First-principles data

Calculations on a surface Co atom (bonded to 9 Co, and to S of the adsorbate; 0.1 Å above the adsorbate-free surface's top heavy atom; one of 2 alike) beside intact adsorbed H2S on pristine Co(0001) (coverage 1.19 per nm²) with RPBE ΔSCF on r2SCAN+rVV10 geometries (remark: at best metastable, as a reacted form is lower; about the mean of a spin-split line) yield a core-level Co 2p3/2 binding-energy shift (relative to the substrate's own line) of -0.12 eV.

Calculations on vacancy-mediated migration of Pd in NbN (P-6m2) (on N's site, paired with a vacancy of N) with r²SCAN (remark: not checked against measurements; an upper bound; activation energies built on it missed their lab check) yield a migration barrier (within the (001) plane) of 3.27 eV, a upper bound on the migration barrier (in all three dimensions) of 4.38 eV and a top of the highest hop in which the guest moves (above the lowest guest-vacancy pair) of 0.87 eV.

Calculations on a surface Ga atom (bonded to 3 O, and to 2 F of the adsorbate; 1.5 Å below the adsorbate-free surface's top heavy atom) beside reacted MoF6 (split into F5MoO (with O from the slab, on Ga) and F (on Ga)) on (010) β-Ga2O3 hydroxylated to 5.8 bridging and 5.8 terminal OH/nm² (coverage 0.73 per nm²) with r2SCAN ΔSCF on r2SCAN+rVV10 geometries (remark: its lab check passed, but had no case like this; its calibration, in a metal, may not carry over; other products may be lower) yield a core-level Ga 2p3/2 binding energy (from the vacuum level of the adsorbate-free surface, calibrated to one measured line) of 1122.90 eV.

With PBEsol on HSE06 geometries, we obtain for B on Al's site next to Y on Al's site in wurtzite AlN (P63mc) (charge +1, spin 1/2, about Cs symmetry, nucleus: Al with 4 N at 1.87 to 1.94 Å, 1.94 Å from the atom with the most spin) (remark: the isotropic part lacks core polarization) an isotropic ²⁷Al hyperfine coupling a of -19.0 MHz and an axial ²⁷Al hyperfine coupling b (A∥ = a + 2b) of 0.77 MHz.

Calculations on wurtzite AlN alloyed with Zn and Zr at 8.33% and 8.33% of the cation sites, respectively ((0001) film at +1% biaxial strain, one quasi-random Al40Zn4Zr4N48 cell, lowest unconstrained path found for polarization reversal in 48 formula units) with r2SCAN+rVV10 yield a volume per cation site (at the transition state) of 22.17 Å³, a c/a ratio (at the transition state) of 1.568 and a computed band gap (at the transition state) of 2.2 eV.

Calculations on the reaction Ru(EtCp)(dmpd)* → Ru(EtCp)* + dmpd* on Ru(0001) precovered with 7.5 NH per nm² (1.59 nm² cell, dmpd: 2,4-dimethylpentadienyl) with RPBE//rev-vdW-DF2 (remark: the layer has a lower arrangement that the search missed; DFT didn't follow the whole path) yield an energy of the transition state relative to the gas-phase reactant of 3.44 eV.

With r2SCAN ΔSCF on HSE06 geometries, we obtain for an N atom (bonded to 3 Si at 1.69 to 1.80 Å; 2.8 Å from the defect's centre; 1.5 Å into the amorphous Si3N4 from the interface) at an N dangling bond (backed by two Si) with Se in place of the N (charge 0; 4.2 Å into the amorphous Si3N4 from the interface) in a stack of SiO2-covered Si3N4 (remark: atoms' shifts narrowly missed their lab check; one small model of the interface) a core-level N 1s binding-energy shift (relative to the mean line inside the amorphous Si3N4 without the defect) of -0.08 eV.

With PBEsol on rescaled r2SCAN geometries, we obtain for a free-standing 0.72 nm thick (110) film of ScAl (Pm-3m) (3 atomic layers, 300 K, current along [001]) (remark: not checked against measurements) a ballistic conductance per width (Fermi level shifted by -0.2 eV) of 6.15 G₀/nm, a ballistic conductance per width (Fermi level shifted by -0.1 eV) of 6.47 G₀/nm, a ballistic conductance per width (Fermi level shifted by +0.1 eV) of 5.21 G₀/nm and a ballistic conductance per width (Fermi level shifted by +0.2 eV) of 4.70 G₀/nm.